DFT results

formula, symmetry, case, theory, remark, result
SrCaSn, -, "(110) film, about 11 Å thick, with Mg for the outermost Ca", N12-SX, -, E_vac − E_CBM 2.68 eV
Cr1 N7 Zr6, "R-3m, no. 166", "neutral Zr vacancy (V(Zr)) (site 2 of 3), 42-atom host supercell", r²SCAN, -, electronic density of states near the Fermi level (within about 0.4 eV) 0.268 states/eV per atom; spin polarization around the Fermi energy -9.60 %; maximum atom-resolved spin moment 2.386 μ_B
Ge1 Sc2 Te4 (100), "I-4m2, no. 119", d_slab = 11.6 Å, HSE, -, computed band-gap energy 1.10 eV
At1 Co1 O6 Pb1, "P312, no. 149", "neutral interstitial H (H(i)), 27-atom host supercell", PBEsol+U, "doubtful: the run may have ended in a false, metastable or unconverged electronic or spin state", total spin magnetic moment of the cell 7.001 μ_B; maximum atom-resolved spin moment 2.612 μ_B
Mg3RhGa2, Immm, -, HSE, -, electronic density of states near the Fermi level (within about 0.2 eV) 0.351 states/eV per atom
Ga1 Ni2 Ti1, "P4/mmm, no. 123", "neutral Ga-on-Ni antisite defect (Ga(Ni)), 32-atom host supercell", r²SCAN, -, average outward displacement of the defect's nearest neighbors 0.042 Å; maximum atomic displacement in the host lattice 0.152 Å
Cs1 K1 N4 V2, "I-4m2, no. 119", -, GGA-PBEsol, -, energy relative to the composition-weighted average of CsVN2 and KVN2 in their Fd-3m forms -2.137 meV atom⁻¹
Hf2Cu2Ga, P4/mbm, "Ge substituting for Ga, 1 in 6", PET-OMAD-S (machine-learned potential), -, substitution energy -0.13 eV
Fr1 Lu1 Se2, -, "(11-20)-oriented film, ≈8-Å-thick layer with the outermost Fr substituted by Cs, indices in the ordered crystal's lattice basis", r²SCAN, -, ionization potential 4.35 eV
LaMnIn5, P4/mmm, "Hg substituting for In (12-fold site), 1 in 20", HSE, -, electronic density of states near the Fermi level (within about 0.4 eV) 0.400 states/eV per atom; spin polarization around the Fermi energy -6.43 %; total spin magnetic moment of the cell 15.1 μ_B; maximum atom-resolved spin moment 4.122 μ_B
Ag6 Al6 Ca1, "C2/m, no. 12", "In substituting for Ag (In(Ag)) (site 3 of 3), substituted fraction x = 1/12", r²SCAN+D3(BJ)-ATM, -, electronic density of states near the Fermi level (within about 0.4 eV) 0.275 states/eV per atom
Au6 Cu1 In1 Sn8, "P-3m1, no. 164", "neutral Cu interstitial (Cu(i)), 48-atom host supercell", HSE, -, electronic density of states near the Fermi level (within about 0.4 eV) 0.308 states/eV per atom
Nb5 S2, "P-1, no. 2", "neutral S interstitial (S(i)), 28-atom host supercell", HSEsol, -, electronic density of states near the Fermi level (within about 0.4 eV) 0.500 states/eV per atom
Au3 In5 Sn1 (010), "Imm2, no. 44", d_slab = 13.9 Å, vdW-DF3-opt1, doubtful: it includes the strain energy of another functional's geometry, E_surf 0.74 J/m2
B3 Ca1 N6 Sr4, "Im-3m, no. 229", -, AM05, -, electronic density of states near the Fermi level (within about 0.4 eV) 0.402 states/eV per atom
As2 Pd1 Zr1, -, "(100)-oriented film, ≈8-Å-thick layer with the outermost Pd substituted by Pt, indices in the ordered crystal's lattice basis", HSE, -, computed band-gap energy 0.00 eV